triclinic ordered CuIn0.75Al0.25Se2 (No. 1) by r2SCAN → ΔE(VB1–VB2) 0.00 eV
trigonal LiCaPO4 (No. 159) by r2SCAN → ΔE(VB1–VB2) 0.00 eV
C19H30I2N5Rh (P1) by r²SCAN+rVV10 → ΔE(VB1–VB2) 0.05 eV
monoclinic Rb2ThBr4Cl2 (No. 12) by r²SCAN+rVV10 → ΔE(VB1–VB2) 0.09 eV